Simulation summary

formula & symmetry & system & functional & remark & result \\
\hline
clean Ge(001)-(2×1) under +1.5% biaxial strain & - & reaction PH3(g) → PH2* + H* (dissociative adsorption) at the two atoms of one dimer (bare Ge and bare Ge), 2.64 nm² simulation cell & transition-state theory on r2SCAN+rVV10 & this method missed its lab check on barriers & log10 of the rate of crossing the barrier in s⁻¹ (from the gas at 1 Torr, per free site, 300 °C) 3.9; log10 of the rate of crossing the barrier in s⁻¹ (from the gas at 1 Torr, per free site, 400 °C) 3.6; log10 of the rate of crossing the barrier in s⁻¹ (from the gas at 1 Torr, per free site, 500 °C) 3.5; log10 of the rate constant of crossing the barrier in s⁻¹ (from the adsorbed state, 300 °C) 5.9; log10 of the rate constant of crossing the barrier in s⁻¹ (from the adsorbed state, 400 °C) 6.8; log10 of the rate constant of crossing the barrier in s⁻¹ (from the adsorbed state, 500 °C) 7.6 \\
substitutional Mn on the Al site at the metastable variant of the Σ5 (310)[001] symmetric tilt grain boundary in θ-CuAl2 & - & preferred segregation site, areal solute density 1/0.91 nm⁻² & r2SCAN & - & shortest Mn-Al distance from the solute 2.55 Å; shortest Mn-Cu distance from the solute 2.67 Å; Bader charge of the Mn solute -0.02 e; Hirshfeld magnetic moment of the Mn solute 3.50 μB; Voronoi volume of the Mn solute 14.6 Å³ \\
wurtzite ZnO & - & missing Zn atom, charge -1, spin 1/2, about Cs symmetry, nucleus: Zn with 4 O at 1.94 to 2.00 Å, 2.0 Å from the atom with the most spin, mean of 2 alike & DD-PBE0 on HSE06 geometries & - & quadrupole coupling eQVzz/h of ⁶⁷Zn 17.0 MHz; net spin on the atom (in its Voronoi cell) 0.005 electrons \\
MoO2(C2H2O3)(OH)(H2O)⁻ (aq) & - & octahedral, singlet, ligand bound by 1 alcohol O and 1 carboxyl O; ligand, in any protonation state: glycolate & B3LYP-D4/C-PCM with 12 explicit outer waters & - & mean bond length from Mo to the ligand's alcohol O 1.938 Å; mean bond length from Mo to the ligand's carboxyl O 2.165 Å; mean bond length from Mo to oxo 1.726 Å; mean bond length from Mo to hydroxide 1.922 Å; mean bond length from Mo to water 2.426 Å; number of hydrogen bonds donated to the outer waters 3 \\
ionizing electron–MoH(CO)3 collision in the gas phase that yields the MoH(CO)2 cation, a neutral CO fragment and 2 free electrons & - & - & ωB97M-V//ωB97X-D3(BJ) & not checked against measurements; a ground state's spin is unsure & thermochemical threshold energy at 0 K 8.65 eV \\
gaseous BHCl & - & name: chlorohydridoboron & ωB97M-V//ωB97X-D3(BJ) & - & B 2p share of the extra electron's orbital in the relaxed anion 49 %; B 2s share of the extra electron's orbital in the relaxed anion 30 %; Cl 3p share of the extra electron's orbital in the relaxed anion 9 %; share of the extra electron's orbital in the relaxed anion that lies outside the free atoms' occupied shells 8 %; root-mean-square radius of the extra electron's orbital in the relaxed anion 1.7 Å \\
CH2CH2I(ads) → CH2ICH(ads) + H(ads) on the W(110) surface & - & - & rev-vdW-DF2 & not checked against measurements & reaction energy (each species adsorbed separately) -0.26 eV \\
aqueous conversion of [TaO(OH)3(H2O)2] (distorted octahedral, singlet) to [Ta(OH)5(H2O)] (octahedral, singlet) & - & any H2O consumed or released counted as liquid water & ωB97M-V/SMD//B3LYP-D4 with no outer waters & not checked against measurements & standard Gibbs energy change at 25 °C -6.3 kJ/mol \\
thermal ALD cycle [RhCl(CO)2]2/purge/Al(CH3)3/purge for Rh growth on Rh(111) & - & doses: 10 Pa for 2 s then 100 Pa for 10 s, with 5 s purges & a mean-field microkinetic model on r2SCAN+rVV10//rev-vdW-DF2 (worse than guessing on published processes) & this model missed its lab check; the model has no sink for the precursor's carbon, so any that stays limits growth; the slab's lower magnetic state isn't used; no growth of Rh, with solid C favoured; that may be false, as this functional puts deposition too far uphill & net Rh growth per cycle (100 °C) 0.00 atoms/nm²; net Rh growth per cycle (200 °C) 0.00 atoms/nm²; net Rh growth per cycle (300 °C) 0.00 atoms/nm² \\
GaSb & F-43m & coherent (111) twin boundary, rotation twin, with 2×10²⁰ conduction electrons per cubic centimetre & r2SCAN & - & expansion normal to the fault 0.008 Å \\
SiO2 (amorphous) & - & one NH3 molecule, static, min.-energy site, 1 cell, d(center–nearest atom) = 2.29 Å in pristine glass, min. contact d(H···O) = 1.88 Å & r2SCAN+rVV10 & a learned potential made the glass & harmonic wavenumber of the guest with the glass held still (highest mode) 3540 cm-1; harmonic wavenumber of the guest with the glass held still (2nd highest mode) 3500 cm-1; harmonic wavenumber of the guest with the glass held still (3rd highest mode) 3400 cm-1; harmonic wavenumber of the guest with the glass held still (4th highest mode) 1650 cm-1; harmonic wavenumber of the guest with the glass held still (5th highest mode) 1620 cm-1; harmonic wavenumber of the guest with the glass held still (6th highest mode) 1310 cm-1 \\
Cl-adsorbed Ru(0001) (θ = 5.3 Cl/nm², initially adsorbate-free surface) & - & reaction 1/2 Cl2(g) → Cl(surface), in-plane supercell area: 0.76 nm2 & rev-vdW-DF2//r2SCAN+rVV10 & r2SCAN+rVV10 missed its lab check & mean reaction energy (from zero up to this coverage) -2.58 eV; mean reaction energy (from 4.0 per nm² up to this coverage) -2.66 eV \\
gas-phase SiH4 activation by IrCl3 through oxidative addition to yield IrH(SiH3)Cl3 & - & - & ωB97X-D3(BJ) & a ground state's spin is unsure; a species has a lower, rearranged form & reaction entropy at 298 K and 1 bar -148.7 J/(mol K); zero-point contribution to the reaction enthalpy 10.3 kJ/mol \\
a-In–Ga–Zn–O with cation ratio In:Ga:Zn = 3:1:1 & - & In atom (neighbours O at 2.02, 2.11, 2.13, 2.17 and 2.45 Å; nearest metal In at 3.24 Å; 4.25 Å from the defect) at an O vacancy (charge +1; the missing O was bonded to 2 In and 1 Ga; nearest metals Ga at 1.9 Å, In at 2.2 Å, In at 2.6 Å, In at 3.5 Å and In at 3.7 Å) & HSE06 on r2SCAN geometries & not checked against measurements; a learned potential made the glass; it may ionize in a larger cell; this method's Ga and In couplings were 30 to 70% too small in two measured radicals; the isotropic part lacks core polarization; this form is never the stable one in HSE06 & isotropic ¹¹⁵In hyperfine coupling 375 MHz; principal ¹¹⁵In hyperfine value (smallest in size) 368 MHz; principal ¹¹⁵In hyperfine value (middle in size) 369 MHz; principal ¹¹⁵In hyperfine value (largest in size) 387 MHz \\
gas-phase reaction MoO2Br2 + SiH(OSiH3)3 → Mo(OSi(OSiH3)3)(OH)Br2 & - & second reactant: a molecular model of a hydride; surface modeled: silica & transition-state theory with Eckart tunneling on r2SCAN-D4//ωB97X-D3(BJ) & not checked against measurements; needs a change of spin, so may be far slower & log10 of the rate constant in cm³ molecule⁻¹ s⁻¹ (100 °C, singlet path, high-pressure limit) -37.4; log10 of the rate constant in cm³ molecule⁻¹ s⁻¹ (200 °C, singlet path, high-pressure limit) -32.9; log10 of the rate constant in cm³ molecule⁻¹ s⁻¹ (300 °C, singlet path, high-pressure limit) -30.0; log10 of the rate constant in cm³ molecule⁻¹ s⁻¹ (400 °C, singlet path, high-pressure limit) -27.9 \\
zinc blende AlN with Mg on 12.5% of the cation sites and Sn on 12.5% of the cation sites & - & stress-free, one quasi-random Al36Mg6Sn6N48 cell & LDA & the same calculation in HSE06 missed its lab check & calculated band gap (counting any defect levels) 2.01 eV \\
complexation of aqueous [Sn(OH)4(H2O)2] by C2H4O2 to form [Sn(C2H3O2)(OH)3(H2O)2] with loss of H2O & - & ligand, in any protonation state: acetate & PBE0-D3(BJ)/SMD//B3LYP-D4 with 12 explicit outer waters & not checked against measurements, and ωB97M-V/SMD's mean absolute error on binding constants is 1.8 log units & log10 of the equilibrium constant at 25 °C 3.5 \\
GeS2 (amorphous) & - & one He atom, lowest-energy solute site in one amorphous cell, centred 3.64 Å from the nearest atom of the solute-free host, minimum solute–host separation r(He–S) = 3.65 Å & r2SCAN on r2SCAN+rVV10 geometries & not checked against measurements; a learned potential made the glass & solution energy (from the free gas, negative if bound) 0.00 eV \\
pristine platinum (111) surface & - & one impact of a neutral 14.3 eV Xe atom, polar angle of incidence 45°, impact parameters of 0.88 Å and 1.29 Å with respect to two first-layer Pt atoms, surface temperature 0 K, evaluated when the force on the projectile peaks & r2SCAN & not checked against measurements; one trajectory, not a mean & potential energy (relative to the slab at rest and the projectile far away) 6.91 eV \\
the fcc Cu(001) / bcc W(001) junction & - & listed from the bottom up, matched at 8:5 surface cells, strained by up to 0.5%, each crystal's close-packed rows turned from the last one's by 18° & RPBE & the same calculation in r2SCAN missed its lab check; an idealized interface & work of adhesion (between the lower Cu and the upper W) 2.88 J/m² \\
aluminum solute at the Σ11[1-10](113) symmetrical tilt grain boundary in face-centered cubic copper & - & one solute per 0.85 nm² of boundary area & RPBE & only its sign in r2SCAN was checked against measurements & Rice-Wang change in the work of separation per solute atom (negative if embrittling) (solute at its most stable site on either fracture surface) 0.07 eV \\
Co + Sb system (two neutral atoms in free space) & - & most stable electronic state found, E = 0 for the dissociated atoms & scalar-relativistic MP2 & not checked against measurements; far from CCSD(T), as second order isn't enough & interaction energy (1.3 Å apart) 36.87 eV; interaction energy (1.4 Å apart) 21.47 eV; interaction energy (1.5 Å apart) 11.66 eV; interaction energy (1.6 Å apart) 5.395 eV; interaction energy (1.8 Å apart) -0.980 eV \\
reaction MoO2ClI(g) + e⁻ → MoOClI⁺(g) + O(g) + 2e⁻ & - & - & PBE0-D3(BJ)//ωB97X-D3(BJ) & not checked against measurements & thermochemical threshold energy at 0 K 14.70 eV \\
V single atom on defective free-standing 1H-WS2 monolayer with a seven-atom vacancy (1 W + its 6 S neighbours) & - & - & r2SCAN+rVV10 & not checked against measurements; the empty opening is metastable; the atom falls into the opening, which then holds it; leaving the opening costs more & barrier to pass through the sheet from where it lands 0.00 eV \\
Na + Mg system (two neutral atoms in free space) & - & lowest electronic state found, head-on collision, vs. center-of-mass energy & scalar-relativistic ωB97M-V & not checked against measurements & distance of closest approach (at 1 eV) 2.295 Å; distance of closest approach (at 3 eV) 1.870 Å; distance of closest approach (at 10 eV) 1.361 Å; distance of closest approach (at 30 eV) 1.046 Å; distance of closest approach (at 100 eV) 0.789 Å; distance of closest approach (at 300 eV) 0.541 Å \\
Σ25 (430)[001] symmetric tilt grain boundary in diamond-cubic C & - & - & r2SCAN & from thin grains and few k-points, so it can be tenths of an eV off & highest occupied level relative to the bulk valence band maximum 0.05 eV; lowest empty level relative to the bulk conduction band minimum -0.99 eV \\
aqueous cleavage of the Si-Si bond of SiH3-SiH3 (a cluster model of silicon) by HF2⁻ with NH4⁺ & - & 1 M pre-complexed etchant, +3 explicit H2O, associative route & ωB97M-V/SMD//B3LYP-D4 & this method missed its lab check & Gibbs energy barrier at 25 °C (largest rise from the reactants or any minimum reached first) 103.0 kJ/mol; log10 of the Eyring rate per bond in s⁻¹ (25 °C, 1 mol/L of preassociated etchant) -5.3 \\
monoclinic HfO2 & - & Zr on the Hf site, N↑ − N↓ equivalent to 0 μB at q = 0 and 1 μB at q = -1 & HSE06 & the host also self-traps holes; such values missed their lab check & emission width at 0 K (hole capture at charge -1) 0.53 eV \\
Al(C2H5)2(EtCp) adsorbed on Al-terminated RuAl(100) & - & - & optB88-vdW//rev-vdW-DF2 & the same calculation in rev-vdW-DF2 missed its lab check on binding energies & harmonic free energy of adsorption at 10 Pa (200 °C) -0.31 eV; harmonic free energy of adsorption at 10 Pa (300 °C) 0.02 eV; harmonic free energy of adsorption at 10 Pa (400 °C) 0.35 eV \\
TiN(100) (clean surface) & - & N atom (bonded to 2 C and Zr, and to Ti of the surface; N-C 1.46 Å, N-Zr 2.20 Å, N-surface Ti 2.27 Å) of intact adsorbed ZrCp(NMe2)3, surface concentration Γ = 0.86 nm⁻² & r2SCAN+rVV10 & - & height above the adsorbate-free surface's top heavy atom 2.2 Å \\
O vacancy with added H near the interface of Al2O3 on GaN(0001) & - & depth 0.8 Å in a-Al2O3 from interface 1 with the Ga face (0001) of GaN & r2SCAN & one site in one model; a lower structure may be missing; not checked against measurements & passivation reaction energy (negative if exothermic) exchanging atoms with H2 molecules (Fermi level at mid-gap of GaN) -0.85 eV \\
polar orthorhombic Hf0.5Zr0.5O2 (space group 29) with cation-site Mg at 6.25% and compensating O vacancies on 3.12% of the O sublattice & - & all stresses relaxed to zero, one SQS model Hf15Zr15Mg2O62, homogeneous (not domain-wall) switching with polar and spacer layers swapped & HSE06 on r2SCAN+rVV10 geometries & not checked against measurements & switching barrier 51.1 meV per formula unit \\